[r2SCAN+rVV10] Tl₃WO₃F₃ [No. 8]: formation energy per atom = -2.10 eV/atom
[r2SCAN+U] Li₂CaCr₂F₈ [No. 89]: formation energy per atom = -3.15 eV/atom
[r2SCAN+rVV10] RaBaBr₄ [No. 11]: formation energy per atom = -2.53 eV/atom
[r2SCAN] La₄BiO₄Br [No. 74]: formation energy per atom = -3.16 eV/atom
[r2SCAN+U] SrNiSi₂O₆ [No. 15]: formation energy per atom = -2.87 eV/atom
[r2SCAN] Ce2Si7 [Cmmm]: formation energy per atom = -0.30 eV/atom
[r2SCAN] RbZnUTe3 [Cmcm]: formation energy per atom = -1.06 eV/atom
[r2SCAN] CsZrF₅ [No. 123]: formation energy per atom = -3.78 eV/atom
[PBE] LaNi [Cmcm]: formation energy per atom = -0.32 eV/atom; vs experiment: formation enthalpy = -49.6 kJ/mol, or -0.257 eV/atom (CrB type)
[r2SCAN] KLiFeO(PO₄) [No. 4]: formation energy per atom = -2.23 eV/atom
[r2SCAN+U] NaCaVF5 [C2/m]: formation energy per atom = -3.41 eV/atom
[r2SCAN] KLuSe₂ [No. 166]: formation energy per atom = -1.99 eV/atom
[r2SCAN+rVV10] Ba2ScVO6 [Fm-3m]: formation energy per atom = -3.31 eV/atom
[r2SCAN+U] CoGeF8 [Imm2]: formation energy per atom = -2.08 eV/atom
[r2SCAN+U] LaCrMoO₆ [No. 12]: formation energy per atom = -2.66 eV/atom
[r2SCAN+rVV10] SmI₂Br [No. 12]: formation energy per atom = -1.77 eV/atom
[r2SCAN] MnNi3 [P63/mmc]: formation energy per atom = -0.18 eV/atom
[PBE] Mg₂AgAlGe₂ [No. 115]: formation energy per atom = -0.09 eV/atom
[r2SCAN] Li₂CrMoS₄ [No. 10]: formation energy per atom = -1.13 eV/atom
[r2SCAN] BaRhPdZn3 [P-6m2]: formation energy per atom = -0.45 eV/atom
[r2SCAN] Sc₂Be₂C₂O [No. 166]: formation energy per atom = -1.37 eV/atom
[PBE] Mn₂Fe₄Co₃Sn [No. 160]: formation energy per atom = 0.01 eV/atom
[r2SCAN] TmWIr₈ [No. 83]: formation energy per atom = -0.27 eV/atom
[r2SCAN+rVV10] LiAg₃S₂ [No. 49]: formation energy per atom = -0.43 eV/atom
[r2SCAN] K2NaYF6 [P21/c]: formation energy per atom = -3.58 eV/atom
[r2SCAN+rVV10] KAuI2 [Pnma]: formation energy per atom = -0.82 eV/atom
[r2SCAN+rVV10] KMg₄BiAs₂ [No. 166]: formation energy per atom = -0.66 eV/atom
[r2SCAN] LaMn2GeN [Cmcm]: formation energy per atom = -0.89 eV/atom
[PBE] ThFe2Si2 [I4/mmm]: formation energy per atom = -0.71 eV/atom
[vdW-DF-cx] PtSnBr₈ [No. 3]: formation energy per atom = -0.41 eV/atom
[r2SCAN+rVV10] ZrSn₂O₆ [No. 136]: formation energy per atom = -2.52 eV/atom
[r2SCAN] NiO(OH) [No. 166]: formation energy per atom = -1.05 eV/atom; vs experiment: NiO(OH) (phase not stated): formation enthalpy = -391.2 kJ/mol (298 K)